DFT results

heavily doped GaSb (F-43m) with 3.12% substitution of Ga by Pb ([Pb] = 5.5×10²⁰ cm⁻³), periodic array of neutral dopants, at the undoped r2SCAN+rVV10 lattice, no spin-orbit coupling | TASK on r2SCAN geometries (remark: not checked against measurements; its carriers are neither clearly free nor bound) | doping-induced shift of the lowest sublevel of the split conduction band edge (majority spin) -0.475 eV | majority-spin spectral weight of the lowest CBM sublevel 14 % | shift ΔE of the second-lowest CBM-derived majority-spin level upon doping -0.009 eV | majority-spin spectral weight of the second-lowest split conduction-band-edge level 83 %
low-density non-crystalline InGaZnO$_4$ (mass density 5.24 g/cm³), Zn atom (neighbours O at 1.87 and 1.91 Å; nearest metal In at 2.91 Å; 1.84 Å from the defect) at an O vacancy with one H 3.8 Å away (charge 0; as H on metal; the missing O was bonded to 1 In and 2 Zn; the metals nearest to the vacant site are Zn at 1.8 Å, In at 1.9 Å, Zn at 2.1 Å, Zn at 2.5 Å and Zn at 3.2 Å) | LAK on r2SCAN geometries (remark: not checked against measurements; a learned potential made the glass; the isotropic part lacks core polarization; this form is never the stable one in HSE06) | isotropic value of the ⁶⁷Zn hyperfine A tensor 201 MHz | principal ⁶⁷Zn HFCC (smallest in magnitude) 190 MHz | principal value of A(⁶⁷Zn) with the second-largest magnitude 195 MHz | ⁶⁷Zn hyperfine tensor eigenvalue of greatest magnitude 217 MHz
rock-salt lead(II) selenide [Fm-3m, No. 225], Mo$_{\mathrm{Pb}}$ | r2SCAN+rVV10 | Q$_{Bader}$(Mo), q = +2 1.32 e | Q$_{Bader}$(Mo), q = +1 1.24 e
a shorted capacitor of wurtzite AlN (0001) between Ti-ended TiN(111) electrodes, 8 cation planes thick, rock-salt TiN strained to fit the film, abrupt single-domain model, with 2/3 N added for each outermost cation at its top interface, polarized toward the top interface | LDA on r2SCAN+rVV10 geometries (remark: not checked against measurements; sensitive to spin in the reference capacitor) | change in the top electron barrier on going from the stoichiometric to the off-stoichiometric interface 0.49 eV
single In atom adsorbed at an A-type, square-microfaceted step of Ag(111) | RPBE | energy at the lower step edge relative to the terrace -0.372 eV
IrAl [Pm-3m, No. 221], vacancy-mediated Si diffusion, on Al's site, paired with a vacancy of Al | PBEsol on r2SCAN geometries (remark: the same calculation in r2SCAN missed its lab check; an upper bound) | activation energy of diffusion at a fixed vacancy concentration 2.19 eV
C on a Si site at the Si-terminated CoSi$_2$(111)/N-terminated wurtzite AlN(000-1) coincidence interface, substituting for Si 0.6 Å from the interface plane, one solute atom per 1.10 nm², matched at 9:13 surface cells, rotated by 13.9°, AlN strained by 0.7% and 0.7% | r2SCAN (remark: not checked against measurements; an idealized interface, with no sites tried inside the AlN; may depend strongly on the coverage) | E$_{seg}$ vs. substitutional solute in bulk CoSi$_2$ (E$_{seg}$ < 0: segregation favored) -0.63 eV
single oxygen vacancy near the interface between (100)-oriented orthorhombic HfO$_2$ and the amorphous Al$_2$O$_3$ beneath it, 2.8 Å into the orthorhombic HfO2 from interface 2, at a site bonded to 4 Hf | HISS (remark: one site in one model; a nearby site is lower; a lower state of another sort isn't counted; the same calculation in HSE06 missed its lab check) | effective correlation energy U_eff at charge state +1 -0.06 eV
octafluorocyclobutane adsorbed on chlorinated monoclinic HfO2(-111), with 2.3 terminal Cl and 6.9 bridging Cl per nm², coverage 0.76 per nm², intact | r2SCAN+rVV10 | closest nonbonded contact between adsorbate F and surface Hf 3.81 angstrom
loss of one Cl atom from adsorbed SiClI$_2$ to the surface, forming SiI$_2$* and Cl*, on Si-terminated Mo$_5$Si$_3$(110) | harmonic transition-state theory on optB88-vdW//rev-vdW-DF2 (remark: the same calculation in rev-vdW-DF2 missed its lab check on barriers) | base-10 logarithm of the forward reaction rate constant in s⁻¹ at 200 °C 7.3 | base-10 logarithm of the forward reaction rate constant in s⁻¹ at 300 °C 8.2 | base-10 logarithm of the forward reaction rate constant in s⁻¹ at 400 °C 8.9 | lg(k$_{rev}$/s⁻¹) at 300 °C, site-normalised, unit coverages 1.6
gas-phase dissociative ionization e⁻ + ScCl2(NEt2) → ScCl2 + NEt2⁺ (rearranged) + 2 e⁻ | PBE0-D3(BJ)//ωB97X-D3(BJ) (remark: not checked against measurements) | thermodynamic energy threshold E$_{thr}$ at 0 K 9.05 eV
nitrogen-vacancy–fluorine complex near the interface of Si$_3$N$_4$-capped polar GaN, 1.4 Å into the amorphous Si3N4 from interface 2, the N face, (000-1), of GaN against Si3N4 | r2SCAN (remark: one site in one model; not checked against measurements) | energy gained by binding F, relative to interstitial F 4.7 Å into a-Si$_3$N$_4$, for E$_F$ at the GaN valence-band edge 3.89 eV | E$_b$,F (positive if bound) w.r.t. interstitial F 4.7 Å into amorphous Si$_3$N$_4$ at E$_F$ = GaN mid-gap 1.52 eV | E$_B$ for F relative to F_i 4.7 Å into a-Si$_3$N$_4$ (E$_F$ at GaN CBM, E$_B$ > 0 bound) 0.90 eV
Ge(111) with one F bonded to every outermost Ge atom, etch step (*Ge)3GeF + Cl2(g) → (*Ge)2GeClF + *GeCl (Cl2 breaking the Ge-Ge back bond), 1.25 nm² cell | RPBE//r2SCAN+rVV10 (remark: not checked against measurements) | energy change of reaction from isolated reactants to product, best site found 0.52 eV
substitutional nitrogen (N_O) with additional hydrogen near the a-Al$_2$O$_3$/a-In$_3$GaZn$_2$O$_8$ heterointerface, 2.4 Å into the amorphous In3GaZn2O8 from interface 1 | HSE06 (remark: one site in one model; a metastable level; the glass itself may hold the carrier; the passivant doesn't stay bonded at the defect; includes a wider rearrangement of the stack; its depth differs with its charge; this method missed its lab check) | (+5/+4) charge transition level above the a-In$_3$GaZn$_2$O$_8$ VBM 2.14 eV | (+4/+3) charge transition level above the a-In$_3$GaZn$_2$O$_8$ VBM 1.37 eV
clean GaN(10-10) slab, Cl atom (bonded to Ga of the surface) of reacted HCl (split into Cl (on Ga) and H (on N)), coverage 1.01 per nm² | r2SCAN+rVV10 (remark: other products may be lower) | Cl–Ga bond length to the surface 2.17 angstrom | height along the surface normal, measured from the adsorbate-free slab's topmost heavy atom 2.2 angstrom
ZrSSe/ZrS$_2$ van der Waals bilayer midway between AbC AbC and AbC BcA stacking, upper ZrSSe layer with Se facing ZrS$_2$, S facing vacuum and Zr in between, sites lettered from the bottom, anions in capitals, strained to a common lattice | optB86b-vdW (remark: not checked against measurements; sensitive to the choice of valence shells) | energy difference ΔE from the AbC AbC configuration 29.35 meV per unit cell | distance from the top atomic plane of the lower layer to the bottom atomic plane of the upper layer 3.121 angstrom
SiOₓ glass (x = 1.5, simulated as Si$_{44}$O$_{66}$), one He atom | r2SCAN on r2SCAN+rVV10 geometries (remark: not checked against measurements; the glass is a bond-switching model) | incorporation energy at the lowest-energy site (relative to the isolated gas species, negative if bound, median of 5 supercells) 0.00 eV
one additional H atom incorporated in an amorphous Ta$_{75}$Si$_{25}$ matrix, mean over cells, most stable site half filled in equilibrium with ideal H2 gas | r2SCAN (remark: this method missed its lab check on diffusion barriers; a learned potential made the glass) | log₁₀(P$_{gas}$/1 bar) at T = 25 °C -8.7 | log₁₀(P$_{gas}$/1 bar) at T = 100 °C -5.6 | log₁₀(P$_{gas}$/1 bar) at T = 400 °C 0.1
amorphous mixed oxide of indium, gallium and zinc in the atomic proportions 1:3:6, O atom (bonded to 1 In and 3 Zn; 2.70 Å from the defect) at an O vacancy holding one H (charge +1; as H on metal; the missing O was bonded to 3 In and 1 Zn; nearest metals In at 2.2 Å, In at 2.5 Å, Zn at 2.5 Å, In at 2.5 Å and In at 3.0 Å) | r2SCAN (remark: such values missed their lab check; a learned potential made the glass) | C_Q (e²qQ/h) of ¹⁷O -2.32 MHz | asymmetry η$_Q$ of the quadrupole coupling tensor 0.75
an O vacancy with added H near the interface of monoclinic HfO2(001) on amorphous SiO2, 2.0 Å into the amorphous SiO2 from interface 1 | r2SCAN (remark: one site in one model; includes a wider rearrangement of the stack; not checked against measurements) | binding energy (positive if bound) relative to interstitial H 3.2 Å into the amorphous SiO2 (Fermi level at mid-gap of monoclinic HfO2) 0.11 eV
uncovered, distorted (100) face of TaN in its cubic phase, Cl atom (bonded to W, and to Ta of the surface; Cl-W 2.43 Å, Cl-surface Ta 2.41 Å; one of 2 alike) of intact adsorbed WCl5, coverage 0.65 per nm² | PBEsol ΔSCF on r2SCAN+rVV10 geometries (remark: its lab check passed, but had no case like this; the thin slab distorts; the surface is metastable, as it has a lower form; the slab is probably too thin, so it may be 0.4 eV off) | Cl 2p3/2 core-level binding energy relative to E$_F$ (calibrated against one experimental peak) 199.52 eV
Si2N2O, recoiling N atom, sinoite structure, axes c < b < a, bonded to 3 Si, 200-atom cell at 0 K, kicked about 3° off the line of one of its bonds, towards that neighbour, 3° from pointing at a bonded neighbour, 167° from the c axis, on a line that passes 0.1 Å from the Si atom 1.7 Å ahead, one trajectory after a recoil of 74 eV | HSE06 on r2SCAN geometries (remark: not checked against measurements) | trajectory's peak potential energy above that of the defect-free crystal 51.93 eV
monoclinic zirconium oxide, La$_{\mathrm{Zr}}$, net spin 1 μB at charge 0 and 0 μB at charge -1 | HISS (remark: the same atoms are lower as another defect) | ΔQ in the one-dimensional configuration coordinate diagram (0/-1) 2.95 amu^½ Å | max. atomic displacement, 0/-1 0.29 angstrom
AcBbA BcCaB → AcBbA CaAbC slide of an α-In$_2$Se$_3$-type In$_2$S$_3$ bilayer, upper layer fourfold side down, lower fourfold side up, under a vertical pressure of 1 GPa, sites lettered from the bottom, anions in capitals | optB86b-vdW (remark: not checked against measurements) | 2D elastic tensor component C$_{11}$ of one layer 78.9 N/m | 2D elastic tensor component C$_{12}$ of one layer 28.6 N/m